First-principles data

Within r2SCAN, rhombohedral CdGa2O4 (cadmium gallate) (space group R3m) is found to have an elastic stiffness coefficient c33 of 299.3 GPa, an elastic stiffness coefficient c44 of 41.89 GPa, a VRH Poisson's ratio of 0.367, a polycrystalline longitudinal sound velocity of 6.119 km s⁻¹, a polycrystalline shear wave velocity of 2.800 km s⁻¹ and a θD from the mean sound velocity of 417.0 K. Within rVV10, trigonal ZnCdSr2O2S2 (space group P3m1) (fixed Ba2CdZnO2S2 cell) is found to have an elastic stiffness coefficient c33 of 59.76 GPa, an elastic stiffness coefficient c44 of 18.55 GPa, a VRH Poisson's ratio of 0.254, a polycrystalline longitudinal sound velocity of 3.990 km s⁻¹, a polycrystalline shear wave velocity of 2.291 km s⁻¹ and a θD from the mean sound velocity of 265.7 K. tetragonal BiCaCs (space group P4/nmm) (under an applied pressure of 3 GPa) was studied in HSE06, where its elastic stiffness coefficient c33 equals 44.39 GPa, its elastic stiffness coefficient c44 equals 4.11 GPa, its VRH Poisson's ratio equals 0.357, its polycrystalline longitudinal sound velocity equals 2.783 km s⁻¹, its polycrystalline shear wave velocity equals 1.311 km s⁻¹ and its θD from the mean sound velocity equals 128.4 K. Ba2GaAgO4 (space group P4/mmm) (on the lattice of Ba2ScAgO4) was studied in PBEsol, where its elastic stiffness coefficient c33 equals 134.7 GPa, its elastic stiffness coefficient c44 equals 19.69 GPa, its VRH Poisson's ratio equals 0.295, its polycrystalline longitudinal sound velocity equals 4.136 km s⁻¹, its polycrystalline shear wave velocity equals 2.231 km s⁻¹ and its θD from the mean sound velocity equals 285.7 K. Within PBEsol, trigonal Al2CuPt3 (space group P3m1) is found to have an elastic stiffness coefficient c33 of 348.7 GPa, an elastic stiffness coefficient c44 of 60.27 GPa, a VRH Poisson's ratio of 0.358, a polycrystalline longitudinal sound velocity of 4.449 km s⁻¹, a polycrystalline shear wave velocity of 2.089 km s⁻¹ and a θD from the mean sound velocity of 288.5 K. Within LDA, rhombohedral ZrS2 (zirconium disulfide) (space group R-3m) is found to have an elastic stiffness coefficient c33 of 41.64 GPa, an elastic stiffness coefficient c44 of 4.15 GPa and a VRH Poisson's ratio of 0.295. ZrNb2N (space group P4/nmm) was studied in PBEsol, where its elastic stiffness coefficient c33 equals 339.1 GPa, its elastic stiffness coefficient c44 equals 56.45 GPa, its VRH Poisson's ratio equals 0.343, its polycrystalline longitudinal sound velocity equals 6.114 km s⁻¹, its polycrystalline shear wave velocity equals 2.993 km s⁻¹ and its θD from the mean sound velocity equals 405.8 K. BaCuSi (space group P63/mmc) was studied in PBEsol, where its elastic stiffness coefficient c33 equals 90.83 GPa, its elastic stiffness coefficient c44 equals 23.24 GPa, its VRH Poisson's ratio equals 0.321, its polycrystalline longitudinal sound velocity equals 4.044 km s⁻¹, its polycrystalline shear wave velocity equals 2.075 km s⁻¹ and its θD from the mean sound velocity equals 239.3 K. Within PBE0, CuReO4 (space group I41cd) is found to have an elastic stiffness coefficient c33 of 55.57 GPa, an elastic stiffness coefficient c44 of 12.04 GPa, a VRH Poisson's ratio of 0.362, a polycrystalline longitudinal sound velocity of 2.986 km s⁻¹, a polycrystalline shear wave velocity of 1.389 km s⁻¹ and a θD from the mean sound velocity of 185.0 K. Within PBEsol, tetragonal PtCr8 (space group I4/mmm) (fixed V8Pt cell) is found to have an elastic stiffness coefficient c33 of 267.3 GPa, an elastic stiffness coefficient c44 of 45.14 GPa, a VRH Poisson's ratio of 0.332, a polycrystalline longitudinal sound velocity of 5.187 km s⁻¹, a polycrystalline shear wave velocity of 2.600 km s⁻¹ and a θD from the mean sound velocity of 368.2 K. Within BEEF-vdW, La2ScInN (space group P4/mmm) is found to have an elastic stiffness coefficient c33 of 120.5 GPa, an elastic stiffness coefficient c44 of 52.43 GPa, a VRH Poisson's ratio of 0.265, a polycrystalline longitudinal sound velocity of 4.492 km s⁻¹, a polycrystalline shear wave velocity of 2.538 km s⁻¹ and a θD from the mean sound velocity of 289.2 K. trigonal Sn2GeSSe5 (space group P3m1) was studied in r²SCAN+rVV10, where its elastic stiffness coefficient c33 equals 28.75 GPa, its elastic stiffness coefficient c44 equals 9.20 GPa and its VRH Poisson's ratio equals 0.261.